## Ca2Ga2O5 (Ima2), (010) surface
RPBE results
remark: on (010), N next to Ga, H to O
ΔE‡(NH3* dissociation, RPBE): 0.30 eV
ETS for NH3 dissociation in RPBE: -0.608 eV
DFT-RPBE energy of side-by-side NH3 dissociation products: -0.84 eV

## B2NbTi (Amm2), (001) surface
RPBE results
remark: on the Nb side of (001), next to Nb
ΔE‡(NH3* dissociation, RPBE): 0.61 eV
ETS for NH3 dissociation in RPBE: -0.1 eV
DFT-RPBE energy of side-by-side NH3 dissociation products: -1.86 eV

## As2Sc3 (Pnma), (013) surface
RPBE results
remark: on (013), next to Sc
ΔE‡(NH3* dissociation, RPBE): 0.78 eV
ETS for NH3 dissociation in RPBE: -0.119 eV
DFT-RPBE energy of side-by-side NH3 dissociation products: -2.86 eV